Calculated properties

According to DFT (r2SCAN), an O atom (bonded to 2 In and 2 Zn; 3.80 Å from the defect) at interstitial H (charge +1; as a hydroxyl; nearest metals Ga at 2.6 Å, In at 2.6 Å, Zn at 2.6 Å, Zn at 2.9 Å and Ga at 3.2 Å) in a-InGaZnO₄ (remark: such values missed their lab check; a learned potential made the glass; includes a lasting rearrangement of the glass) has a quadrupole coupling C_Q of ¹⁷O of -2.99 MHz and a field-gradient asymmetry η of 0.33. According to scalar-relativistic r2SCAN, a pair of neutral Mn and La atoms in vacuum (lowest electronic state found, positive if the La end is positive) has a dipole moment (0.3 Å apart) of 2.69 D, a dipole moment (0.35 Å apart) of 1.07 D, a dipole moment (0.4 Å apart) of 0.26 D, a dipole moment (0.45 Å apart) of 0.13 D, a dipole moment (0.5 Å apart) of -0.46 D and a dipole moment (0.6 Å apart) of 0.83 D. According to DFT (r2SCAN), an O atom (bonded to 3 In; 2.90 Å from the defect) at an O vacancy holding one H (charge -1; as H on metal; the missing O was bonded to 3 In; nearest metals Ga at 1.6 Å, In at 2.1 Å, In at 2.1 Å, In at 2.2 Å and In at 3.9 Å) in a-In–Ga–Zn–O with cation ratio In:Ga:Zn = 10:1:1 (remark: not checked against measurements; a learned potential made the glass; it may ionize in a larger cell; metals trap two of the electrons, and in HSE06 such forms are almost never as stable as charge +1; without the cell's charged background, about 0.2 eV higher per unit of positive charge; with the core hole its sign may differ) has an initial-state O 1s binding-energy shift (relative to its element's mean in the defect-free film) of -0.01 eV and an initial-state O 1s binding-energy shift (relative to the same atom without the defect) of 0.11 eV. According to HISS, host Al-O bond close to the interface of an amorphous Al₂O₃ film on amorphous SiO₂ (0.6 Å into the amorphous Al2O3 from interface 1, total charge 0, reaction: Al-O + H2 → Al-H + H-O) (remark: one path at one site in one model; not checked against measurements) has an energy of the initial state relative to the neutral site alone and H2 in the gas of 0.21 eV, an energy of the transition state relative to the neutral site alone and H2 in the gas of 2.20 eV and an energy of the final state relative to the neutral site alone and H2 in the gas of 1.44 eV. According to ωB97M-V//ωB97X-D3(BJ), the gas-phase dissociation InCl3(NCMe)⁻ (in loosely held pieces) → InCl3⁻ + MeCN (NCMe: acetonitrile) (remark: not checked against measurements) has a dissociation energy at 0 K of 0.50 eV. At the r2SCAN+SOC + Boltzmann transport with a constant relaxation time level, BaPtSi3 [I4mm] (r2SCAN structure) (remark: the same calculation in r2SCAN missed its lab check on Hall coefficients for a constant mean free path) shows an ordinary weak-field Hall coefficient at 295 K (negative if electron-like) (field along a) of 1.89 ×10⁻¹⁰ m³/C, an ordinary weak-field Hall coefficient at 295 K (negative if electron-like) (field along c) of 4.73 ×10⁻¹⁰ m³/C and an ordinary weak-field Hall coefficient at 295 K (negative if electron-like) (averaged over directions) of 2.84 ×10⁻¹⁰ m³/C. According to r2SCAN + dilute-defect thermodynamics, Cu₂Al₃ [P-3m1, trigonal] (0.2 at.% excess Cu) (remark: this method missed its lab check on diffusion in compounds; a lower path may exist) has an effective activation energy at 300 °C of diffusion by the Cu vacancy, formation plus migration (along c) of 2.46 eV, an effective activation energy at 300 °C of diffusion by the Al antisite-vacancy pair, formation plus migration (along c) of 3.64 eV, an effective activation energy at 300 °C of diffusion by the Cu antisite-vacancy pair, formation plus migration (along c) of 1.40 eV, an effective activation energy at 300 °C of diffusion by the divacancy, formation plus migration (along c) of 1.56 eV and an effective activation energy at 300 °C of diffusion by the Cu interstitial, formation plus migration (along c) of 2.21 eV. According to harmonic transition-state theory on r2SCAN+rVV10//rev-vdW-DF2, the surface reaction Ti(NH₃)Cl₃(ads) → Ti(HCl)(NH₂)Cl₂(ads) on TiN(100) with N/Ti termination (remark: the same calculation in rev-vdW-DF2 missed its lab check on barriers; further bonds break past the saddle) has a log10 of the forward rate constant in s⁻¹ (200 °C) of -4.1, a log10 of the forward rate constant in s⁻¹ (300 °C) of -1.0, a log10 of the forward rate constant in s⁻¹ (400 °C) of 1.1 and a log10 of the backward rate constant in s⁻¹ (300 °C) of 8.8. According to hybrid DFT (HSE06), wurtzite AlN with Ga on 12.5% of the cation sites and Y on 12.5% of the cation sites (stress-free, one quasi-random Al36Ga6Y6N48 cell) (remark: the same calculation in r2SCAN+rVV10 missed its lab check) has an optical permittivity perpendicular to c of 4.59 and an optical permittivity along c of 4.72. At the DFT (PBEsol) level, GaN [P63mc] (wurtzite structure, in shear on (11-22) along [-1-123], other stresses relaxed) shows a true shear stress (at 21% shear strain) of 18.7 GPa, a true shear stress (at 24.5% shear strain) of 19.6 GPa, a true shear stress (at 26.2% shear strain) of 19.6 GPa, a true shear stress (at 28% shear strain) of 19.6 GPa and a true shear stress (at 31.5% shear strain) of 18.4 GPa. According to DFT (r2SCAN), a Zn atom (bonded to 4 O; 2.79 Å from the defect) at interstitial H (charge -1; as a hydroxyl; nearest metals Zn at 2.4 Å, Zn at 2.5 Å, Zn at 2.6 Å, Zn at 2.8 Å and Ga at 2.8 Å) in amorphous Ga-Zn-O with Ga:Zn = 2:1 (remark: such values missed their lab check; a learned potential made the glass; metals trap two of the electrons, and in HSE06 such forms are almost never as stable as charge +1; includes a lasting rearrangement of the glass) has a quadrupole coupling C_Q of ⁶⁷Zn of 11.7 MHz and a field-gradient asymmetry η of 0.79. At the r2SCAN+rVV10 level, the reaction [CH3O3S]* + HfCp(NMe2)3 → NMe2* + [CH3O3S]Hf(C5H5)(NMe2)2* (HfCp(NMe2)3 = (cyclopentadienyl)tris(dimethylamido)hafnium) at a full inhibitor layer of methanesulfonic acid (bound by MeSO3H → CH3SO3* + ½ H2; 6.1 per nm²) on bare W(110) (1.48 nm² cell) (remark: not checked against measurements; from a constrained structure, not a true saddle) shows a transition-state energy (relative to the separated reactants) of 8.65 eV and an activation barrier (from the adsorbed state) of 9.49 eV. At the DFT (r2SCAN) level, titanium diarsenide [Pnnm, orthorhombic] (r2SCAN structure, axes c < a < b) shows a ballistic conductance per area (across the (001) plane) of 0.120 ×10¹⁵ S/m², a ballistic conductance per area (across the (100) plane) of 0.0805 ×10¹⁵ S/m², a ballistic conductance per area (across the (010) plane) of 0.152 ×10¹⁵ S/m², a ballistic conductance per area (across the (110) plane) of 0.108 ×10¹⁵ S/m², a ballistic conductance per area (across the (101) plane) of 0.119 ×10¹⁵ S/m² and a ballistic conductance per area (across the (011) plane) of 0.124 ×10¹⁵ S/m². According to ωB97M-V//ωB97X-D3(BJ), the gas-phase dissociation Si(O)HMe → SiHMe + O (remark: not checked against measurements) has a bond dissociation energy at 0 K of 6.40 eV. According to harmonic transition-state theory on rev-vdW-DF2, the reaction Ni(tmeda)Cl2* + SiH3* → Ni(tmeda)Cl* + SiH3Cl* on Ni/Si-terminated NiSi(111) (tmeda: tetramethylethylenediamine) (remark: this method missed its lab check on barriers; no saddle, as the path falls straight to the products; further bonds break past the saddle) has a log10 of the forward rate constant in s⁻¹ (200 °C, per site at unit coverages) of 2.8, a log10 of the forward rate constant in s⁻¹ (300 °C, per site at unit coverages) of 4.3, a log10 of the forward rate constant in s⁻¹ (400 °C, per site at unit coverages) of 5.4 and a log10 of the backward rate constant in s⁻¹ (300 °C, per site at unit coverages) of -2.0. According to r2SCAN on r2SCAN+rVV10 geometries, a free-standing (101) film of 8 cation layers cut from polar orthorhombic (Pca21) Hf0.5Zr0.5O2 (polar axis c, Hf and Zr in alternate planes, with 1 × (O²⁻ added on the positive face and O²⁻ taken off on the negative face) per 37 Å² cell) (remark: not checked against measurements) has an energy of the crystal that it was cut from relative to the bulk monoclinic (P21/c) phase of 54.6 meV per cation.